First-principles data

formula	symmetry	system	method	calculated band-gap energy [eV]
CoNi7Si3Ge	Pm	+2.4% uniaxial strain along [001], other dimensions held	RPBE	0.00